{"compound": "Ge₃PO₄F₃", "space_group": "#1", "method": "GGA-PBEsol", "remark": "doubtful", "hole mass (harmonic mean over directions) [m_e]": 2.262}
{"compound": "Ca₂SrSe₃", "space_group": "#164", "method": "r2SCAN meta-GGA", "hole mass (harmonic mean over directions) [m_e]": 0.441}
{"compound": "ScCuCl₄", "space_group": "#82", "method": "vdW-DF-cx", "remark": "doubtful", "hole mass (harmonic mean over directions) [m_e]": 5.210}
{"compound": "CdAg₂SiS₃Te", "space_group": "#8", "method": "rev-vdW-DF2", "hole mass (harmonic mean over directions) [m_e]": 0.795}
{"compound": "InAl3As4", "space_group": "Pm", "method": "DFT-LDA", "hole mass (harmonic mean over directions) [m_e]": 0.220}
{"compound": "AuCa₂P", "space_group": "#225", "method": "MS2", "hole mass (harmonic mean over directions) [m_e]": 0.100}
{"compound": "Ti₂MgCaO₆", "space_group": "#146", "method": "r2SCAN meta-GGA", "remark": "doubtful", "hole mass (harmonic mean over directions) [m_e]": 2.137}
{"compound": "ordered Na₀.₅Li₀.₅VS₂", "space_group": "#164", "method": "GGA-PBEsol", "hole mass (harmonic mean over directions) [m_e]": 1.064, "shear modulus (Hill average) [GPa]": 58.50, "Young's modulus (Hill average) [GPa]": 142.8, "elastic constant C11 [GPa]": 181.1, "elastic constant C12 [GPa]": 49.96}
{"compound": "TiHf₂SiC₄", "space_group": "#156", "method": "GGA-PBEsol", "remark": "doubtful: two programs disagree under PBEsol", "hole mass (harmonic mean over directions) [m_e]": 3.840}
{"compound": "YTeI", "space_group": "#59", "method": "rVV10", "remark": "doubtful", "hole mass (harmonic mean over directions) [m_e]": 0.429}
{"compound": "Bi₂H₂ClI₃", "space_group": "#156", "method": "rVV10", "hole mass (harmonic mean over directions) [m_e]": 0.220}
{"compound": "YHSe₂", "space_group": "#11", "method": "r2SCAN+D3(BJ)", "hole mass (harmonic mean over directions) [m_e]": 0.621}
{"compound": "MgGeO₃", "space_group": "#11", "method": "LMBJ", "remark": "doubtful", "hole mass (harmonic mean over directions) [m_e]": 4.195}
{"compound": "ordered ZnS₀.₂₅Se₀.₅Te₀.₂₅", "space_group": "#25", "method": "GGA-PBEsol", "hole mass (harmonic mean over directions) [m_e]": 0.236, "shear modulus (Hill average) [GPa]": 28.35, "Young's modulus (Hill average) [GPa]": 74.04, "Poisson's ratio (Hill average)": 0.306, "longitudinal speed of sound in a polycrystal [km/s]": 4.386}
{"compound": "ordered AlP₀.₆As₀.₄", "space_group": "#160", "method": "GGA-PBEsol", "hole mass (harmonic mean over directions) [m_e]": 0.345, "shear modulus (Hill average) [GPa]": 43.11, "Young's modulus (Hill average) [GPa]": 109.8, "elastic constant C11 [GPa]": 146.6, "elastic constant C12 [GPa]": 52.25}
{"compound": "ordered Ga₀.₈Al₀.₂As₀.₄Sb₀.₆", "space_group": "#8", "method": "GGA-PBEsol", "remark": "doubtful: the gap is so narrow that the bands may be inverted", "hole mass (harmonic mean over directions) [m_e]": 0.055}